First-principles data

Compound; Symmetry; Theory; Isotropic shear modulus μ (Hill approximation) [GPa]; VRH Young's modulus [GPa]
BaCaCd2Si2; Pmm2; PET-MAD-S 1.6 (machine-learned potential); 25.28; 63.81